Simulation summary

| Compound | Case | Functional | Remark | Result |
|---|---|---|---|---|
| H-terminated Si(100)-(2×1) (one H per dimer atom) | etch step (*Si)2(*SiH)SnH + HCl(g) → (*Si)2SnHCl + *SiH2 (HCl breaking the Sn-Si dimer bond; Sn in place of the reacting Si atom), simulation cell of 1.18 nm² | rev-vdW-DF2//r2SCAN+rVV10 | not checked against measurements | E_ads of the reactant (negative if bound) -0.14 eV; reaction energy from separated reactants to product -0.61 eV |
| AlN(101̄0) surface terminated by one OH per top-layer Al and one H per top-layer N | reaction O-H* + HfCl4 → O-HfCl3* + HCl (first ligand exchange), A = 0.93 nm² per surface cell | RPBE//r2SCAN+rVV10 | not checked against measurements | reactant adsorption energy (negative if bound) -0.61 eV |
| hydroxylated monoclinic HfO₂(1̄11) slab with surface densities of 2.3 terminal OH, 2.3 bridging OH and 2.3 H₂O per nm² | etch step HF(g) → F (on 1 Hf) + H (on 1 O) (HF splitting its H-F bond, starting over Hf and O), surface area of 1.31 nm² per cell | ωB97M-V//r2SCAN+rVV10 | not checked against measurements | reactant adsorption energy before reaction (negative means binding) -0.64 eV; reaction energy from the separated reactants to the product -1.60 eV; reaction energy ΔE for the same dissociation step (most stable product found relative to the isolated reactants, possibly bonded differently than in the equation) -1.60 eV |
| clean Ge(001)-(2×1) surface | reaction C2H4(g) → C2H4* (addition to dangling bonds; one C atom bonds to each site) at the two atoms of one dimer (bare Ge and bare Ge), A = 2.56 nm² per surface cell | RPBE//r2SCAN+rVV10 | not checked against measurements | reactant adsorption energy (negative if bound) -0.06 eV; reaction energy relative to the separated reactants -0.55 eV |
| α-cristobalite SiO2(101) with 4.9 single silanols per nm² | reaction O-AlMe2* + N2H4 → O-AlMe(NHNH2)* + CH4 (co-reactant's ligand exchange; following O-H* + AlMe3 → O-AlMe2* + CH4; the grafted Al is bonded to one O and one OH of the surface), 1.63 nm² cell | ωB97M-V//r2SCAN+rVV10 with a CCSD(T) cluster correction | not checked against measurements | reactant adsorption energy (negative if bound) -1.10 eV; product-complex energy relative to the separated reactants (products adsorbed, not yet desorbed) -0.61 eV |
| clean Al(111) | etch step NF3(g) → F (on 1 Al) + NF2 (on 2 Al) (NF3 breaking its N-F bond), surface area of 1.10 nm² per cell | r2SCAN+rVV10 | not checked against measurements | reactant adsorption energy before reaction (negative means binding) -0.12 eV; reaction energy from the separated reactants to the product -3.97 eV |
| Si0.5Ge0.5(100)-(2×1), with one H on each dimer atom | etch step (*Si)2(*SiH)GeH + H2O(g) → (*Si)2GeH(OH) + *SiH2 (H2O breaking the Ge-Si dimer bond), at a site where one Ge atom starts bonded to H at 1.54, Si at 2.40, Si at 2.41, Si at 2.44 Å, 1.22 nm² cell | HSE06-D3(BJ)//r2SCAN+rVV10 | not checked against measurements; one random arrangement of the alloy | reactant adsorption energy before reaction (negative means binding) -0.24 eV; reaction energy from the separated reactants to the product 0.08 eV |
| bare wurtzite ZnO(10-10) | reaction MoO2Cl2 → MoO2Cl* + Cl* (dissociative adsorption), 1.34 nm² cell | rev-vdW-DF2//r2SCAN+rVV10 | not checked against measurements | reactant adsorption energy (negative if bound) -2.00 eV; reaction energy relative to the separated reactants -2.64 eV |
| β-Si₃N₄(0001) surface with 6.0 NH₂/nm² and 6.0 NH/nm² | reaction N-H* + Hf(NMe2)4 → N-Hf(NMe2)3* + HNMe2 (first ligand exchange), A = 1.50 nm² per surface cell | rev-vdW-DF2//r2SCAN+rVV10 | not checked against measurements | reactant adsorption energy (negative if bound) -0.75 eV; reaction energy after desorption of the gaseous product, relative to the separated reactants -0.46 eV; product-complex energy relative to the separated reactants (products adsorbed, not yet desorbed) -0.48 eV; desorption energy of the gaseous product 0.02 eV |
| InF₃(011̄2) facet | ligand transfer F* + SiCl4 → Cl* + SiFCl3, which hands Cl to a top In atom (originally bonded to 6 F), surface area of 1.17 nm² per cell | r2SCAN+rVV10 | not checked against measurements | reactant adsorption energy before reaction (negative means binding) -0.47 eV; ΔEr from isolated reactants to desorbed products -0.86 eV; final-state energy before desorption, relative to the separated reactants -1.06 eV; product desorption energy 0.21 eV |
| clean Mo(110) | reaction HfCl4 → HfCl3* + Cl* (dissociative adsorption), A = 1.12 nm² per surface cell | r2SCAN+rVV10 | not checked against measurements | reactant adsorption energy (negative if bound) -3.23 eV; reaction energy relative to the separated reactants -3.18 eV; energy of the product at the best site found, relative to the separated reactants -3.23 eV |
| InP(001)-2×2:H | reaction In(CH3)3(g) + H* → In(CH3)2* + CH4(g) (exchange with a surface group; the molecule's C atom bonds to the surface group's H atom, and the rest of the molecule stays on the surface) at a surface P atom, 1 H atom per dimer, A_cell = 1.39 nm² | rev-vdW-DF2//r2SCAN+rVV10 | not checked against measurements | reactant adsorption energy (negative if bound) -0.84 eV; reaction energy after desorption of the gaseous product, relative to the separated reactants -1.63 eV; product-complex energy relative to the separated reactants (products adsorbed, not yet desorbed) -1.25 eV |
| 4H-SiC(0001), with one OH on each top Si atom | reaction O-H* + MoO2Cl2 → O-MoO2Cl* + HCl (first ligand exchange), A = 0.98 nm² per surface cell | rev-vdW-DF2//r2SCAN+rVV10 | not checked against measurements; on the hexagonally stacked one of this polytype's two terraces | reactant adsorption energy (negative if bound) -0.33 eV; reaction energy after desorption of the gaseous product, relative to the separated reactants -0.15 eV; reaction energy at the most stable site found, from separated reactants to separated products -0.23 eV; product-complex energy relative to the separated reactants (products adsorbed, not yet desorbed) -0.44 eV; desorption energy of the gaseous product 0.29 eV |
| tetragonal SrTiO₃(001) exposing a bare TiO₂ surface plane | etch step CH3Cl(g) → CH3 (on 1 O) + Cl (on 1 Ti) (CH3Cl breaking its C-Cl bond), surface area of 1.21 nm² per cell | RPBE//r2SCAN+rVV10 | not checked against measurements | reactant adsorption energy before reaction (negative means binding) -0.01 eV; reaction energy from the separated reactants to the product -0.62 eV |
| clean Si₀.₇₅Ge₀.₂₅(001)-(2×1) surface, pseudomorphically strained to Si (−1.0% strain) | reaction SiH3CH3(g) → SiH2CH3* + H* (dissociative adsorption; SiH2CH3 goes to the Ge atom and H to the Si atom) at the two atoms of one dimer (bare Si and bare Ge), A = 2.36 nm² per surface cell | RPBE//r2SCAN+rVV10 | not checked against measurements; one random arrangement of the alloy | reactant adsorption energy (negative if bound) 0.07 eV; reaction energy relative to the separated reactants -1.20 eV |
| fluorinated β-Ga2O3(010), with 11.6 F per nm² | ligand transfer F* + HBr → Br* + HF, which hands Br to a top Ga atom (originally bonded to 3 F and 2 O), 1.37 nm² cell | r2SCAN+rVV10 | not checked against measurements; the surface is metastable, as it has a lower form | reactant adsorption energy before reaction (negative means binding) -0.74 eV; ΔEr from isolated reactants to desorbed products -0.59 eV; final-state energy before desorption, relative to the separated reactants -1.66 eV; product desorption energy 1.07 eV |
| CuCl(110) facet | ligand transfer Cl* + CF3COOH → CF3COO* + HCl, which hands CF3COO to a top Cu atom (originally bonded to 3 Cl), surface area of 1.60 nm² per cell | ωB97M-V//r2SCAN+rVV10 | not checked against measurements; the whole slab distorted, so it may not be the real surface | reactant adsorption energy before reaction (negative means binding) -0.68 eV; energy of the separated products relative to the separated reactants, in the most stable surface configuration found 0.87 eV |
| Ge₀.₈₇₅Sn₀.₁₂₅(001) 2×1 surface with spectator H adatoms away from the reaction site, its in-plane lattice fixed to that of Ge (−1.9% strain) | reaction Ge2H6(g) → GeH3* + GeH3* (dissociative adsorption) at the two atoms of one dimer (bare Ge and bare Ge), A = 2.56 nm² per surface cell | r2SCAN+rVV10 | not checked against measurements; one random arrangement of the alloy | reactant adsorption energy (negative if bound) -0.54 eV; reaction energy relative to the separated reactants -2.01 eV |
| OH-terminated amorphous InGaZnO₄ (6.9 OH/nm²) | reaction O-ZrCl3* + H2O → O-ZrCl2(OH)* + HCl (co-reactant's ligand exchange; following O-H* + ZrCl4 → O-ZrCl3* + HCl; the grafted Zr is bonded to one O and one OH of the surface), A = 1.16 nm² per surface cell | HSE06-D3(BJ)//r2SCAN+rVV10 | not checked against measurements; one patch of a glass that a learned potential made; the reference surface relaxed to a lower form | reactant adsorption energy (negative if bound) -0.93 eV; reaction energy at the most stable site found, from separated reactants to separated products 0.49 eV |
| clean (111) surface of Cu₂O | ligand transfer O* + SOCl2 → O-SOCl* + Cl*, which hands Cl to a top Cu atom (originally bonded to 1 O), surface area of 1.24 nm² per cell | r2SCAN+rVV10 | not checked against measurements | reactant adsorption energy before reaction (negative means binding) -1.11 eV; reaction energy from the separated reactants to the product -2.94 eV |
| Si₂N₂O (amorphous, surface groups per nm²: 1.7 NH₂, 3.4 OH, 3.4 NH) | etch step (*NH)(*O)SiF2 + H2O(g) → (*NH)SiF2(OH) + *OH (H2O breaking the Si-O back bond; once the site has reacted with 1 HF), at the Si that starts bonded to F at 1.58, F at 1.60, O at 1.62 and N at 1.68 Å, whose 1.62 Å bond breaks, 1.18 nm² cell | RPBE//r2SCAN+rVV10 | not checked against measurements; one patch of a glass that a learned potential made; one site of one small amorphous model; the surface is metastable, as it has a lower form | E_ads of the reactant (negative if bound) -0.19 eV; product energy relative to the separated reactants at the best site found -0.46 eV |